## SnPbSe2 (P4/mmm)
GGA-PBEsol results
density ρ: 7.331 g/cm^3
⟨d_NN⟩: 3.014 Å
average bond length from Pb to its 6 closest atoms: 3.015 Å
average bond length from Sn to its 6 closest atoms: 3.015 Å